DFT results

According to optB88-vdW//r²SCAN+rVV10, the reaction [C2HN3]H* + RuO4 → [C2HN3]ORuO2(OH)* at a full inhibitor layer of 1,2,4-triazole (bound by triazole → C2H2N3* + ½ H2; 5.4 per nm²) on Cu(111) (clean surface) (in-plane cell area 1.48 nm²) (remark: not checked against measurements) has a reaction energy with the products still adsorbed, referenced to the separated reactants of -1.79 eV. At the rev-vdW-DF2 level, atomic hydrogen overlayer on the ruthenium (10-15) surface (slab cell with a surface area of 1.35 nm²) shows an E_f per adsorbate at 17.7 nm⁻² (average, referenced to H2(g)) of -0.50 eV, an E_f per adsorbate at 20.7 nm⁻² (average, referenced to H2(g)) of -0.44 eV and an E_f per adsorbate at 23.6 nm⁻² (average, referenced to H2(g)) of -0.39 eV.